Computed values

hybrid DFT (HSE06) run on Au4SiGeO6 in P1, #1 finished: median of the optical transition energies = 7.414 eV